Simulation summary

We ran PBE+D3(BJ) on ordered In0.75Ga0.25Se0.75S0.25 [P3m1] (biaxial ε∥ = +2.25%, (0001) plane) and found that its strain normal to the (0001) plane is -1.501 %.